GaS (space group R3̄m, #166), Bi_S, 1 out of 26
functional: r2SCAN+D3(BJ)-ATM
ΔE_sub: 3.1 eV

Ba₂LaHfO₆ (space group C2/m, #12), Zr_Hf, 1 out of 4
functional: HSE
ΔE_sub: 0.2 eV

HfTa₃C₄ (space group I4/mmm, #139), substitutional vanadium on the Ta site (site 1 of 2), 1 out of 12
functional: BEEF-vdW
remark: doubtful: it includes the strain energy of another functional's geometry
ΔE_sub: 0.7 eV

YScIn2N4 (space group C2/m), Hf substituting for Sc, 1 in 4
functional: HSE
ΔE_sub: 0.7 eV

Ge₃Bi₂S₆ (space group Cm, #8), Cl_S (site 3 of 6), 1 out of 18
functional: rVV10
ΔE_sub: -0.2 eV

TaTe₂H (space group R3m, #160), Br_Te (site 2 of 2), 1 out of 32
functional: PET-OMat-S+D3(BJ) (machine-learned potential)
ΔE_sub: -0.4 eV

GaAl₂BAs₄ (space group Pmm2, #25), Si_Ga, 1 out of 4
functional: r²SCAN
ΔE_sub: 1.7 eV

ZnIn₂SSe₃ (space group P1, #1), I_Se (site 2 of 3), 1 out of 15
functional: DFT-LDA
remark: doubtful: it includes the strain energy of another functional's geometry
ΔE_sub: 0.9 eV

TiPdSi (space group Pnma, #62), Pt_Pd, 1 out of 8
functional: HSE
ΔE_sub: -0.6 eV

ferroelectric orthorhombic HfO₂, Ca_Hf, 1 out of 8
functional: r2SCAN+rVV10
ΔE_sub: 6.8 eV

Ta₂O₅ (space group Cmmm, #65), Ru_Ta, 1 out of 8
functional: GGA-PBEsol
ΔE_sub: 7.8 eV

Mg₂VI₆ (space group P1̄, #2), S_I (next to 3 Mg), 1 out of 24
functional: BEEF-vdW
ΔE_sub: 0.7 eV

A15 Mo3Ge (space group Pm-3n), Pt substituting for Mo, 1 in 24
functional: GGA-PBEsol
ΔE_sub: 1.2 eV

TaRhNiZn (space group I4̄m2, #119), Ti_Ta, 1 out of 8
functional: GGA-PBEsol
ΔE_sub: -0.8 eV

GaAl₃PAs₃ (space group Amm2, #38), Pb_Al (next to 4 As), 1 out of 18
functional: GGA-PBEsol
remark: doubtful: it relaxed to a cell whose proportions differ from the given one's by over 8%
ΔE_sub: 2.2 eV

Ti₂NbMo₃ (space group C2, #5), Cr_Mo (next to 6 Mo, 4 Nb and 4 Ti), 1 out of 12
functional: BEEF-vdW
remark: doubtful: it includes the strain energy of another functional's geometry
ΔE_sub: 0.5 eV

Sr₅In₃ (space group Fmmm, #69), Cd_In (site 1 of 3), 1 out of 12
functional: r2SCAN+rVV10
ΔE_sub: 0.7 eV

Ga₅Al₃Se₄S₄ (space group P3m1, #156), Te_S (site 1 of 4), 1 out of 12
functional: rev-vdW-DF2
remark: doubtful: it includes the strain energy of another functional's geometry
ΔE_sub: 1.3 eV

trigonal silver fulminate (AgNCO) (space group R3̄, #148), Hg_Ag, 1 out of 6
functional: DFT-LDA
remark: doubtful: it includes the strain energy of another functional's geometry
ΔE_sub: 0.8 eV

Cd₃ZnS₄ (space group P4̄m2, #115), Ga_Cd (site 2 of 2), 1 out of 12
functional: DFT-LDA
remark: doubtful: it includes the strain energy of another functional's geometry
ΔE_sub: 0.7 eV

TiPt₁₂Sn₃ (space group P4/mmm, #123), In_Sn (site 1 of 2), 1 out of 6
functional: r2SCAN+SOC
remark: doubtful: it includes the strain energy of another functional's geometry
ΔE_sub: -0.5 eV

ZnGa₃Al₁₂ (space group P4/mmm, #123), Ge_Al (site 3 of 5), 1 out of 24
functional: PET-MAD-S 1.6 (machine-learned potential)
ΔE_sub: 0.6 eV

CaNiAgGe (space group P4/nmm, #129), Ga_Ge, 1 out of 8
functional: GAM
remark: doubtful: it includes the strain energy of another functional's geometry
ΔE_sub: 0.1 eV

Ba₂Bi (space group I4/mmm, #139), Sn_Bi, 1 out of 10
functional: GGA-PBEsol
ΔE_sub: 0.7 eV

L12 FePd3 (space group Pm-3m), Be substituting for Pd, 1 in 24
functional: r2SCAN+rVV10
remark: doubtful: it includes the strain energy of another functional's geometry
ΔE_sub: -0.2 eV

Ta2WGe6 (space group C222), Ga substituting for Ge (next to 5 Ge, 2 Ta and 3 W), 1 in 24
functional: PET-OMAD-S (machine-learned potential)
ΔE_sub: -0.2 eV

TaMnGe (space group P-62m), Nb substituting for Ta, 1 in 9
functional: HSE
remark: doubtful: it includes the strain energy of another functional's geometry
ΔE_sub: -0.8 eV

YBiO₃ (space group C2/c, #15), Zn_Bi, 1 out of 8
functional: optPBE-vdW
remark: doubtful: it includes the strain energy of another functional's geometry
ΔE_sub: 1.5 eV

CaTi₂O₄ (space group Cmcm, #63), Pb_Ti, 1 out of 12
functional: r2SCAN+SOC
remark: doubtful: it includes the strain energy of another functional's geometry
ΔE_sub: 6.1 eV

ZrSn₄S₆Se₄ (space group P3m1, #156), N_S (site 4 of 6), 1 out of 18
functional: HSE06+D3(BJ)
ΔE_sub: 3.4 eV

Sn3Ge4Si3 (space group Imm2), Ga substituting for Sn (site 2 of 3), 1 in 9
functional: HSE
ΔE_sub: 0.1 eV

Y₃Ag₂Al₇ (space group C2/m, #12), Cd_Al (6-fold site), 1 out of 21
functional: PET-MAD-S 1.6 (machine-learned potential)
ΔE_sub: 0.4 eV